{"formula": "bare (110)-oriented molybdenum surface", "case": "N atom (bonded to 2 C and Si, and to Mo of the surface; one of 2 alike) of intact adsorbed SiH2(NEt2)2, adsorbed at an areal density of 0.65/nm²", "xc": "r2SCAN on r2SCAN+rVV10 geometries", "remark": "at best metastable, as a reacted form is lower", "ground-state partial charge on N from Bader analysis [e]": -1.47, "Bader charge on core-ionised N, counting the hole's positive charge [e]": -1.31, "core-hole-induced increase in the adsorbate's Bader electron count (overestimates CT)": 0.58}
{"formula": "1 ML H(fcc)/Ru(0001)", "case": "N atom (bonded to 2 C and Al) of intact adsorbed Al(NMe2)3, adsorbed at an areal density of 0.99/nm²", "xc": "r2SCAN on r2SCAN+rVV10 geometries", "remark": "a bond of the surface opens; the hole is probably overscreened in this small cell", "Bader charge on core-ionised N, counting the hole's positive charge [e]": -1.27, "core-hole-induced increase in the adsorbate's Bader electron count (overestimates CT)": 0.48}
{"formula": "wurtzite GaN", "sg": "P63mc", "case": "Sc on Ga's site next to interstitial F, charge -1", "xc": "r2SCAN", "atoms-in-molecules (AIM) charge of one nitrogen atom 2.0 Å from the defect's center [e]": -1.63, "average Bader charge of 2 N atoms 2.1 Å from the defect center [e]": -1.66, "average Bader charge of 2 Ga atoms 2.5 Å from the defect center [e]": 1.69, "average Bader charge of 2 Ga atoms 2.7 Å from the defect center [e]": 1.61, "average Bader charge of 3 N atoms 3.0 Å from the defect center [e]": -1.59, "atoms-in-molecules (AIM) charge of one nitrogen atom 3.1 Å from the defect's center [e]": -1.69}
{"formula": "bare (10-10) β-Si3N4", "case": "surface N atom (bonded to 3 Si; 2.0 Å below the adsorbate-free surface's top heavy atom; N-Si 1.73 to 1.78 Å; one of 2 alike) beside reacted WF6 (split into F4W (on N) and 2 × F (on Si)), adsorbed at an areal density of 0.76/nm²", "xc": "r2SCAN on r2SCAN+rVV10 geometries", "remark": "other products may be lower", "ground-state partial charge on N from Bader analysis [e]": -2.31, "Bader charge on core-ionised N, counting the hole's positive charge [e]": -1.74}